First-principles data

DFT (PBE) run on cubic calcium metastannate finished: calculated band gap = 1.3 eV [measured: CaSnO3 (orthorhombic perovskite, Pnma): band gap 4.4 eV]
HSE06@PBE run on Ga4Al4NP7 (Cm, #8) finished: calculated band gap = 0.9 eV